DFT results

compound; space group; method; result
(0001)-oriented Tb₃Ni₁₃B₂ surface; P6/mmm; r²SCAN+rVV10; surface energy 2.33 J m⁻²
Hg₃ZrS₂Cl₆; P2₁/c; a photodiode's simulation (drift-diffusion, with HSE06's gap and AMSET on r²SCAN's bands); "photodiode cut-off frequency 0.70 GHz; bandwidth-efficiency product (BEP) 0.70 GHz; photodiode saturation current density 97.3 A/cm²; photodiode quantum efficiency (QE) at 266 nm 100 %"